Computed values

We ran DFT-r2SCAN on MgSc4C2S in P-6m2 and found that its lattice parameter a is 3.390 Å, its lattice parameter c is 14.13 Å, its theoretical density is 3.071 g/cm3, its average nearest-neighbor distance is 2.475 Å and its shortest nearest-neighbor distance is 2.280 Å. We ran PET-OMat-S (machine-learned potential) on Y3Ag2Al in P-3m1 and found that its VRH shear modulus G is 26.83 GPa, its Young's modulus E in the Hill approximation is 70.54 GPa, its second-order elastic constant C11 is 103.5 GPa, its second-order elastic constant C12 is 48.34 GPa, its second-order elastic constant C13 is 38.82 GPa and its second-order elastic constant C33 is 111.3 GPa. We ran rVV10 on a sheet of Nb2AgF12 in P-1 (2 layers) and found that its E_vac − EF is 8.68 eV. When an ultrathin sheet of BiScTe3 in R3m (1L) is calculated with r2SCAN+D3(BJ) (remark: doubtful), the ionization potential is 5.43 eV. When the (010) iron dinitride surface in Pnnm (9.1 Å thick film) is calculated with DFT-r2SCAN, the E_surf is 1.06 J/m2. We ran DFT-PBEsol on W2FeB2 in P4/mbm and found that its total magnetic moment per atom is 0.34 μB/atom. When V3Cr5C4O4 in Cm is calculated with DFT-PBEsol (remark: doubtful), the heat of formation is -0.89 eV/atom. We ran DFT-r2SCAN on the (100) surface of Ca2Pd2Cu in Fdd2 (9.6 Å film) and found that its D(E) averaged from about 0.2 eV below to about 0.2 eV above EF is 0.346 states/eV per atom. We ran DFT-HSE06 on a substitutional gallium impurity at the manganese site (Ga_Mn) in La3MnAlS7 in P63 (substitution level 1/4) (remark: not the ground state; doubtful) and found that its computed widest gap in the density of states around EF is 1.560 eV. When a substitutional strontium impurity at the calcium site (Sr_Ca) in CaAgZn4 in F-43m (substitution level 1/4) is calculated with DFT-r2SCAN, the substitutional energy is 0.45 eV. When the (100) PdAu surface in Pmma (7.0 Å thick film) is calculated with optB88-vdW, the computed band-gap energy is 0.00 eV. We ran DFT-r2SCAN on a neutral Xe interstitial in Sr2YS3 in P-3m1 (24-atom cell) and found that its D(E) averaged from about 0.4 eV below to about 0.4 eV above EF is 0.242 states/eV per atom. When the (110) ZrTi2V2N5 surface in I4/mmm (6.4 Å thick film) is calculated with r2SCAN+rVV10, the E_surf is 1.41 J/m2. When the (11-20) V2SnO6 surface in P-31m (9.7 Å thick film) is calculated with DFT-HSE06, the electron affinity (EA) is 5.05 eV. We ran PET-OMAD-S (machine-learned potential) on Si substituting for Al in A15 Mo3Al in Pm-3n (1 in 8) and found that its substitutional energy is -0.58 eV. When the (110) MnGaB surface in Cmmm (5.5 Å thick film) is calculated with DFT-HSE06 (remark: doubtful: the cells may be in different spin or electronic states, so their differences needn't come from the stated change), the D(E) averaged from about 0.2 eV below to about 0.2 eV above EF is 0.118 states/eV per atom and the spin polarization P close to the Fermi level is 2.61 %. We ran TASK on UOS in P4/nmm (remark: doubtful) and found that its D(E) averaged from about 0.2 eV below to about 0.2 eV above EF is 0.450 states/eV per atom and its spin polarization P close to the Fermi level is 99.83 %. We ran WC on the (110) GeSi2 surface in I41/amd (slab thickness 9.6 Å, H-passivated) and found that its computed band-gap energy is 1.22 eV. We ran r2SCAN+rVV10 on the (001) CaCo4Sn6 surface in I-42m (13.9 Å thick film) and found that its D(E) averaged from about 0.2 eV below to about 0.2 eV above EF is 0.557 states/eV per atom. We ran DFT-HSE06 on neutral antisite platinum on the gallium sublattice (Pt_Ga) (5-fold site) in La2Pt4Ga3Si in P-4m2 (30-atom cell, chemical potentials of the pure elements) (remark: doubtful: it includes the strain energy of another functional's geometry) and found that its formation energy is 1.11 eV. When Ga2Al2BP5 in Cm is calculated with DFT (LDA), the strong-absorption edge at α = 10 × 10⁴ cm⁻¹ is 2.979 eV, the reflectivity at 589 nm is 32.42 %, the 589 nm refractive index is 3.644, the k (589 nm) is 0.062, the 193 nm refractive index is 1.296 and the k (193 nm) is 2.864. We ran DFT-r2SCAN on a neutral sodium vacancy defect (Vac_Na) (site 1 of 2) in Na2LiTlCl6 in R3 (40-atom cell, chemical potentials of the pure elements) (remark: doubtful: the cell's symmetry or starting geometry may have kept it from a lower structure) and found that its formation energy is 5.59 eV. We ran HSEsol on the (11-20) YZrB4 surface in P6/mmm (4.8 Å thick film) and found that its computed band-gap energy is 0.00 eV. When a substitutional iron impurity at the cobalt site (Fe_Co) in LaCo2 in Fd-3m (substitution level 1/16) is calculated with DFT-r2SCAN (remark: doubtful: it includes the strain energy of another functional's geometry), the substitutional energy is 0.18 eV. When a substitutional indium impurity at the vanadium site (In_V) in pyrochlore Y2V2O7 (substitution level 1/8) is calculated with PBEsol+DMFT, the largest paramagnetic-state d-shell local moment at long times is 0.955 μ_B and the maximum equal-time d-shell moment is 1.544 μ_B. We ran SOGGA on Se substituting for As (site 2 of 2) in Ga7PAs2Sb4 in Cm (1 in 6) (remark: doubtful: it includes the strain energy of another functional's geometry) and found that its substitutional energy is 0.01 eV. We ran DFT-PBEsol on Fe2Co4SiGe3 in Pmm2 and found that its heat of formation is -0.27 eV/atom. We ran DFT-HSE06 on the (100) TiNi2Al5 surface in I4/mmm (9.8 Å thick film) and found that its D(E) averaged from about 0.2 eV below to about 0.2 eV above EF is 0.300 states/eV per atom. We ran DFT-PBEsol on a substitutional aluminum impurity at the cadmium site (Al_Cd) in cadmium chromium sulfide in I41/amd (substitution level 1/4) (remark: doubtful: the moment doesn't fit the electron count, so bands are partly filled on this k-mesh) and found that its total magnetic moment per cell is 23.52 μ_B and its largest local spin magnetic moment μ_spin is 2.841 μ_B. When a neutral indium vacancy defect (Vac_In) in In2STe2 in Cm (35-atom cell, chemical potentials of the pure elements) is calculated with DFT-PBEsol (remark: doubtful: the cell, or its vacuum, may be too small for this result), the formation energy is 2.72 eV. When Sr2ScAg4Ge3 in P-4m2 is calculated with DFT-HSE06, the D(E) averaged from about 0.4 eV below to about 0.4 eV above EF is 0.366 states/eV per atom. We ran SG4 on K2TaSnO6 in Fm-3m and found that its D(E) averaged from about 0.4 eV below to about 0.4 eV above EF is 0.500 states/eV per atom.